First-principles data

With r2SCAN+rVV10, we obtain for Pr2Tb3Ga4 (P21/c) a ratio of the second-largest to the largest principal plasma energy of 0.96, a flat-surface absorptance averaged over the solar spectrum of 46 %, a visible light transmittance of a film 10 nm thick of 42 %, a −ε′/ε″ (633 nm) of 0.42, an optical reflectance for 633 nm light of 56 % and a reflectance contrast between polarisations at 633 nm of 12 points.
Calculations on the (10-11) facet of Ru6ZrP4 (#187) with DFT-r2SCAN yield a specific surface energy of 2.2 J m⁻².